First-principles data

[r2SCAN+rVV10] a free-standing (001) film of 6 cation layers cut from anatase (I41/amd) TiO2, 2×2 cell, with 2 × (O added as a peroxide) on each face per 57 Å² cell (remark: not checked against measurements; rough): energy of a triplet state above the singlet = 2.3 eV